## Al(CH3)3 adsorbed on Al-terminated γ-TiAl(110) precovered with 3.7 CH3CH(CH3)O per nm², 1.37 nm² cell
RPBE//rev-vdW-DF2 results
remark: the same calculation in rev-vdW-DF2 missed its lab check on clean surfaces; an adsorbed state may be short-lived; it may split as it lands; the search may have missed a lower arrangement of the layer; it binds differently on the clean surface
ΔE_ads relative to the clean surface (positive = weaker adsorption): 0.32 eV

## SiH3SiH2 on Ru(10-15) with 5.9 preadsorbed Si atoms per nm², 1.35 nm² cell
rev-vdW-DF2 results
remark: this method missed its lab check on clean surfaces; an adsorbate has partly split; an adsorbed state may be short-lived; the clean surface was searched harder than the layer
ΔE_ads relative to the clean surface (positive = weaker adsorption): 0.39 eV

## 1,3-cyclohexadiene adsorbed on Mo(110) precovered with 2.9 (CH3)3CN per nm², 1.75 nm² cell, chd: 1,3-cyclohexadiene
rev-vdW-DF2 results
remark: this method missed its lab check on clean surfaces; the clean surface's cell may differ in width
ΔE_ads relative to the clean surface (positive = weaker adsorption): 1.28 eV

## (CH3)2NNH2 adsorbed on the (111) surface of Ir precovered with 2.5 Me-amd per nm², 1.61 nm² cell, Me-amd: N,N'-dimethylacetamidinate
rev-vdW-DF2 results
remark: this method missed its lab check on clean surfaces; the clean surface's cell may differ in width
ΔE_ads relative to the clean surface (positive = weaker adsorption): 0.81 eV

## SiH3N(CH3)2 adsorbed on Si-terminated IrSi(011) (b < a < c) precovered with 7.6 Si nm⁻², 1.57 nm² cell
rev-vdW-DF2 results
remark: this method missed its lab check on clean surfaces; a pose with a barely broken bond is lower; an adsorbed state may be short-lived; it may split as it lands
ΔE_ads relative to the clean surface (positive = weaker adsorption): 0.51 eV

## SiH3Cl adsorbed on the Si-terminated TaSi2(10-12) surface pre-covered by 15.7 F nm⁻², 1.53 nm² cell
r²SCAN+rVV10//rev-vdW-DF2 results
remark: the same calculation in rev-vdW-DF2 missed its lab check on clean surfaces; the surface itself rearranges; the layer rearranges into a lower form than its reference; an adsorbed state may be short-lived; it may split as it lands; the layer has a lower arrangement that the search missed; the search may have missed a lower arrangement of the layer; may include a further rebuilding of the surface; it binds differently on the clean surface
ΔE_ads relative to the clean surface (positive = weaker adsorption): 0.64 eV

## HI* on Al/Rh-terminated RhAl(110) precovered with 4.9 I*/nm², 1.01 nm² cell
rev-vdW-DF2 results
remark: this method missed its lab check on clean surfaces; an adsorbed state may be short-lived; it binds differently on the clean surface
ΔE_ads relative to the clean surface (positive = weaker adsorption): 0.35 eV

## CH3 adsorbed on Rh(211) precovered with 1.7 hfac per nm², 1.78 nm² cell, hfac: hexafluoroacetylacetonate
rev-vdW-DF2 results
remark: this method missed its lab check on clean surfaces; the layer has a lower arrangement that the search missed; the search may have missed a lower arrangement of the layer; the clean surface's cell may differ in width
ΔE_ads relative to the clean surface (positive = weaker adsorption): -0.06 eV

## MoBr4 adsorbed on Si-terminated Mo3Si(110) precovered with 17.7 Si per nm², 1.35 nm² cell
rev-vdW-DF2 results
remark: this method missed its lab check on clean surfaces; the surface itself rearranges; it may split as it lands; the search may have missed a lower arrangement of the layer
ΔE_ads relative to the clean surface (positive = weaker adsorption): 0.78 eV

## H2 adsorbed on the Al-terminated Al3Ta(110) surface pre-covered by 15.8 Ta nm⁻², 1.4 nm² cell
rev-vdW-DF2 results
remark: this method missed its lab check on clean surfaces; an adsorbed state may be short-lived; it may split as it lands; it binds differently on the clean surface
ΔE_ads relative to the clean surface (positive = weaker adsorption): -0.34 eV

## Sc(Me-amd)Cp2 adsorbed on Al/Sc-terminated Al3Sc(111) precovered with 3.4 C2H5 per nm², 2.03 nm² cell, Me-amd: N,N'-dimethylacetamidinate
RPBE//rev-vdW-DF2 results
remark: the same calculation in rev-vdW-DF2 missed its lab check on clean surfaces; it binds differently on the clean surface
ΔE_ads relative to the clean surface (positive = weaker adsorption): 0.40 eV

## RhCl(CO) adsorbed on Si-terminated MnP-structured RhSi(011) (b < a < c) precovered with 3.8 Cl nm⁻², 1.58 nm² cell
r²SCAN+rVV10//rev-vdW-DF2 results
remark: the same calculation in rev-vdW-DF2 missed its lab check on clean surfaces; an adsorbed state may be short-lived
ΔE_ads relative to the clean surface (positive = weaker adsorption): 0.13 eV

## Si2H6 adsorbed on the CH3O-precovered Si-terminated NbSi2(10-12) surface (7.8 CH3O/nm²), 1.53 nm² cell
rev-vdW-DF2 results
remark: this method missed its lab check on clean surfaces; the surface itself rearranges; an adsorbed state may be short-lived; it may split as it lands; it binds differently on the clean surface
ΔE_ads relative to the clean surface (positive = weaker adsorption): 0.70 eV

## Cu(P(CH3)3)(acac) adsorbed on Al-terminated θ-CuAl2(001) precovered with 8.2 O per nm², 1.83 nm² cell, acac: acetylacetonate
optB88-vdW//rev-vdW-DF2 results
remark: the same calculation in rev-vdW-DF2 missed its lab check on clean surfaces; the surface itself rearranges; the layer rearranges into a lower form than its reference; it may split as it lands; a bond is so stretched that an adsorbate may be little more than its pieces; the search may have missed a lower arrangement of the layer; it binds differently on the clean surface
ΔE_ads relative to the clean surface (positive = weaker adsorption): 0.14 eV